Calculated properties

tetragonal GaInZrTa (P4mm) was studied in rMS-RPBEl (remark: doubtful: it includes the strain energy of another functional's geometry), where its formation energy equals -0.2 eV atom⁻¹.
Hf2IrPdSi2 (Pmc21) (1 + 1 superlattice) was studied in r2SCAN, where its formation energy equals -1.0 eV atom⁻¹.
Within rev-vdW-DF2, TiBrClI2 (Cmmm) (1 + 1 superlattice) is found to have a formation energy of -1.3 eV atom⁻¹.
Within r2SCAN, hexagonal Cd₂Pd₃Ni₃ (P6̄m2) (1 + 1 superlattice) is found to have a formation energy of 0.0 eV atom⁻¹.
tetragonal RbBrF (I4/mmm) was studied in HSE06, where its formation energy equals -1.9 eV atom⁻¹.
Within PBEsol, orthorhombic PdNiCo₂Hf₄ (Pmm2) (1 + 1 superlattice) is found to have a formation energy of -0.5 eV atom⁻¹.
tetragonal AgRu₄MoTi₂ (P4/mmm) was studied in MS-PBEl, where its formation energy equals -0.2 eV atom⁻¹.
Within PBEsol, orthorhombic Pt₃Fe₃NbTi (Pmm2) (1 + 1 superlattice) is found to have a formation energy of -0.5 eV atom⁻¹.
hexagonal MgSrPH (P6̄m2) was studied in PBEsol, where its formation energy equals -0.8 eV atom⁻¹.
Within r2SCAN, cubic Al₂Pd (Fm3̄m) is found to have a formation energy of -0.6 eV atom⁻¹.
rhombohedral ordered RhAl₀.₅In₀.₅ (R3̄m) (4 + 4 superlattice) was studied in r2SCAN, where its formation energy equals -0.8 eV atom⁻¹.
Within r2SCAN, orthorhombic ordered InBr₀.₅Cl₀.₅ (Pmmn) (2 + 2 superlattice) (remark: doubtful: it includes the strain energy of another functional's geometry) is found to have a formation energy of -0.8 eV atom⁻¹.
Within r²SCAN+D3(BJ), monoclinic MoNbTaZrS₈ (Pm) (2 + 2 superlattice) is found to have a formation energy of -1.3 eV atom⁻¹.
Within optB88-vdW, TiRu3Al2 (Cmmm) (remark: doubtful: it includes the strain energy of another functional's geometry) is found to have a formation energy of -0.7 eV atom⁻¹.
Within r2SCAN, Cd3S2Se (Cc) is found to have a formation energy of -0.8 eV atom⁻¹.
orthorhombic RuNiNb₂ (Pmmm) (3 + 3 superlattice) was studied in r2SCAN, where its formation energy equals -0.2 eV atom⁻¹.